Within r²SCAN, Pd2PbSb in P-6m2 is found to have a mismatch between the filled Pd d states and copper's of 0.17 eV.